NiV₃O₈ (nickel vanadium oxide) [C2] by r2SCAN+U -> bulk modulus K 2 GPa
Au-In-Ga compound Au₅InGa [P4/mmm] by r²SCAN (remark: elastically unstable) -> calculated density 14.9 g/cc
Cs₂ThSnTe₄ (cesium thorium tin telluride) [P2/m] by r2SCAN+rVV10 shifted to the HSE06 gap -> long-wavelength index of refraction 2.77, electronic dielectric constant 7.68, 589 nm refractive index 3.45, long-wavelength birefringence 0.370, double refraction for 589 nm light 1.017, direct-transition absorption onset at α = 1 × 10⁴ cm⁻¹ 2.08 eV
Ba₂Rh₅Ge₄ (barium rhodium germanide) [Fmmm] by r²SCAN -> perceptual lightness L* 74, CIELAB red-green coordinate a* 2, CIELAB b* 7, chroma in the CIE L*a*b* colour space 7
Zr-Ta-Rh compound Zr₅TaRh₆ [C2/m] by r²SCAN -> single-crystal elastic constant C11 258 GPa, single-crystal elastic constant C12 150 GPa, single-crystal elastic constant C13 134 GPa, single-crystal elastic constant C22 255 GPa, single-crystal elastic constant C23 174 GPa, single-crystal elastic constant C33 220 GPa
BaV₂O₄(SeO₃)₂·H₂O [P2₁/c] by r²SCAN -> barium 5p occupation number per atom 6.0, normalized first moment of the occupied Ba 5p projected density of states about the VBM -10.03 eV, vanadium 3d occupation number per atom 2.9, normalized first moment of the occupied V 3d projected density of states about the VBM -3.43 eV, hydrogen 1s occupation number per atom 0.3, normalized first moment of the occupied H 1s projected density of states about the VBM -6.72 eV
AgFe₂GaTe₄ (silver iron gallium telluride) [I4̄2m] by r2SCAN+rVV10 -> electric field gradient Vzz at Ag 0.17 ×10²¹ V/m², EFG asymmetry parameter η at the Ag site 0.10, electric field gradient Vzz at Fe 15.4 ×10²¹ V/m², EFG asymmetry parameter η at the Fe site 0.00, electric field gradient Vzz at Ga -1.22 ×10²¹ V/m², EFG asymmetry parameter η at the Ga site 0.00
SrGaGe₃ (strontium gallium germanide) [P2₁/m] by r²SCAN -> reflectivity (450 nm) 48 %, reflectivity (550 nm) 46 %, reflectivity (633 nm) 44 %, reflectivity (650 nm) 44 %